| crystal | symmetry | method | share of polar phonons in the pure crystal's scattering of electrons at 900 K [%] | ratio of the best axis's peak power factor with electrons at 900 K by AMSET to the worst axis's at that doping | peak power factor with electrons at 900 K by AMSET along the best axis [μW/(cm K²)] | conductivity with 10¹⁹ electrons per cm³ at 900 K by AMSET [S/cm] | mobility with 10¹⁹ electrons per cm³ at 900 K by AMSET [cm²/(V s)] |
|---|---|---|---|---|---|---|---|
| In4BaSe7 | Pmn21 | AMSET without the carriers' screening of phonons (r²SCAN's bands fitted to HSE06's, with spin-orbit coupling) | 96 | 3.0 | 4.8 | 33 | 20 |